Q: What does r2SCAN+rVV10 give for F-43m BeTe (110) on a Pnma LaInO<sub>3</sub> (110) substrate, coincidence cell 2?
A: The ideal work of separation is 1.15 J/m2, the shortest nearest-neighbour distance across the interface is 1.48 angstrom and the interface dipole is 0.964 eV.

Q: What does r2SCAN+rVV10 give for Cmcm La3TaO7(100) on I4mm BaSrTi2O6(110) [perovskite (100)]?
A: The ideal work of separation is 1.98 J/m2, the shortest nearest-neighbour distance across the interface is 1.89 angstrom and the interface dipole is -2.92 eV.

Q: What does r2SCAN+rVV10 give for I4/mmm Ba<sub>2</sub>ZnN<sub>2</sub> (001) on a F-43m CdS (100) substrate?
A: The ideal work of separation is 1.19 J/m2, the shortest nearest-neighbour distance across the interface is 2.16 angstrom and the interface dipole is -2.48 eV.

Task: estimate the r2SCAN+rVV10 result for P-3m1 MgI2(0001) on R-3m RbHoSe2(0001).
Answer: ideal work of separation 0.158 J/m2, shortest nearest-neighbour distance across the interface 3.87 angstrom and interface dipole 0.811 eV